Simulation summary

Calculations on β-beryllium monoxide with DFT-HSE06 yield a theoretical band gap of 9.13 eV. Experiment gives BeO (P63mc) a band gap of 10.5 eV (300 K, average over anisotropy).
With HSEsol, we obtain for In31PSe32S16 [Cm, no. 8] a volume of 32.7 Å³ per atom.